## orthorhombic Li2PdO2 (Immm, no. 71)
perturbation theory (r2SCAN) results
electronic permittivity, as AMSET was given it: 4.9

## CuGaGeTe4 (I-4)
perturbation theory (r2SCAN) results
electronic permittivity, as AMSET was given it: 12.8

## orthorhombic TiGeTe4 (Cmc2_1, no. 36)
perturbation theory (r2SCAN) results
electronic permittivity, as AMSET was given it: 16.9

## monoclinic SrCaTi2Ge2O10 (P2_1, no. 4)
perturbation theory (r2SCAN) results
electronic permittivity, as AMSET was given it: 4.2

## monoclinic Bi3ScS6 (P2_1/m, no. 11), temperature: 900, bands: hse06, carriers: holes, doping: 19
perturbation theory (r2SCAN) results
electronic permittivity, as AMSET was given it: 11.6

## tetragonal Hg2CdZnS4 (I-4, no. 82), temperature: 600, bands: hse06, carriers: electrons, doping: 19
perturbation theory (r2SCAN) results
electronic permittivity, as AMSET was given it: 7.2

## tetragonal CuHg2AlTe4 (I-4, no. 82), temperature: 900, bands: hse06, carriers: electrons, doping: 19
perturbation theory (r2SCAN) results
electronic permittivity, as AMSET was given it: 11.4

## SrLa2O4 (Fd-3m)
perturbation theory (r2SCAN) results
electronic permittivity, as AMSET was given it: 3.6

## monoclinic SrBiO3 (P2_1/c, no. 14), temperature: 300, bands: hse06, carriers: holes, doping: 19
perturbation theory (r2SCAN) results
electronic permittivity, as AMSET was given it: 7.0

## monoclinic PbLa2Te4 (C2/m, no. 12)
perturbation theory (r2SCAN) results
electronic permittivity, as AMSET was given it: 9.0

## triclinic Bi3W2AsO12 (P1, no. 1)
perturbation theory (r2SCAN) results
electronic permittivity, as AMSET was given it: 5.3

## cubic Tl3NbSe4 (I-43m, no. 217)
perturbation theory (r2SCAN) results
electronic permittivity, as AMSET was given it: 7.7

## KYTe2 (R-3m)
perturbation theory (r2SCAN) results
electronic permittivity, as AMSET was given it: 5.9

## tetragonal ZnIn2SnP4 (I-4, no. 82), temperature: 600, bands: hse06, carriers: electrons, doping: 19
perturbation theory (r2SCAN) results
electronic permittivity, as AMSET was given it: 10.1

## Ba3(CO3)Cl4 (Pnma)
perturbation theory (r2SCAN) results
electronic permittivity, as AMSET was given it: 3.0

## rhombohedral InGeSe3 (R-3, no. 148), temperature: 600, bands: hse06, carriers: electrons, doping: 19
perturbation theory (r2SCAN) results
electronic permittivity, as AMSET was given it: 8.2

## ZnIn2Te4 (I-4), temperature: 600, bands: hse06, carriers: holes, doping: 19
perturbation theory (r2SCAN) results
electronic permittivity, as AMSET was given it: 8.5

## hexagonal AgScO2 (P6_3/mmc, no. 194), temperature: 300, bands: hse06, carriers: holes, doping: 19
perturbation theory (r2SCAN) results
electronic permittivity, as AMSET was given it: 5.4

## MgCd4Se5 (I-4)
perturbation theory (r2SCAN) results
electronic permittivity, as AMSET was given it: 5.9

## kesterite Cu2ZnGeS4 (I-4), temperature: 300, bands: hse06, carriers: electrons, doping: 19
perturbation theory (r2SCAN) results
electronic permittivity, as AMSET was given it: 8.2

## monoclinic CuGaSeS (Cc, no. 9), temperature: 600, bands: hse06, carriers: electrons, doping: 19
perturbation theory (r2SCAN) results
electronic permittivity, as AMSET was given it: 8.4

## MgSnP2 (I-42d)
perturbation theory (r2SCAN) results
electronic permittivity, as AMSET was given it: 8.1

## Sr3Ga4O9 (P-1)
perturbation theory (r2SCAN) results
electronic permittivity, as AMSET was given it: 3.1

## chalcopyrite silver gallium telluride, temperature: 300, bands: hse06, carriers: electrons, doping: 19
perturbation theory (r2SCAN) results
electronic permittivity, as AMSET was given it: 9.9

## rhombohedral ZrI2 (zirconium diiodide) (R3m, no. 160)
perturbation theory (r2SCAN) results
electronic permittivity, as AMSET was given it: 11.4

## Cu2GaAlTe4 (I-4), temperature: 900, bands: hse06, carriers: electrons, doping: 19
perturbation theory (r2SCAN) results
electronic permittivity, as AMSET was given it: 10.0

## Ga2SiTe (I-42d)
perturbation theory (r2SCAN) results
electronic permittivity, as AMSET was given it: 12.2

## tetragonal Cu2MgGeTe4 (I-42m, no. 121)
perturbation theory (r2SCAN) results
electronic permittivity, as AMSET was given it: 12.4

## monoclinic K2TeSe3 (P2_1/c, no. 14)
perturbation theory (r2SCAN) results
electronic permittivity, as AMSET was given it: 4.3

## tetragonal Zn2TeSe (P-4m2, no. 115), temperature: 300, bands: hse06, carriers: electrons, doping: 19
perturbation theory (r2SCAN) results
electronic permittivity, as AMSET was given it: 7.2

## tetragonal SrTe2 (I4/mcm, no. 140)
perturbation theory (r2SCAN) results
electronic permittivity, as AMSET was given it: 8.2

## CdSb-type zinc monoarsenide
perturbation theory (r2SCAN) results
electronic permittivity, as AMSET was given it: 16.4